Computed values

Crystal, Symmetry, System, Functional, Calculated band gap [eV], experiment
trigonal LaO6RuSb, "P312, No. 149", -, PBE0, 0.65, -
orthorhombic ordered Zn0.75Hg0.25Se, "Pmm2, No. 25", "ordered, space group Pm", PBE0, 2.16, -
orthorhombic ordered CoCl0.5I2.5, "Amm2, No. 38", using the V2ClI5 cell parameters, PBEsol+DMFT, 0.68, -
orthorhombic C8H4Cr2O8P2, "Cmce, No. 64", -, rVV10, 1.86, -
Cu2ZnSiS4, Pc, -0.5% uniaxial strain along [100], HSE, 3.13, "unstrained Cu2ZnSiS4 (orthorhombic, wurtzite-derived, Pmn21): band gap = 3.25 eV"
monoclinic S8SnTi2Zr, "P2/m, No. 10", -, PBE0, 1.61, -
cubic Ga6O12SSr4, "I-43m, No. 217", using the Sr4Al6O12S cell parameters, DD-RSH-CAM, 5.71, -
Sc2FeAl4Sn2, I4/mmm, -, GGA-PBEsol, 0.00, -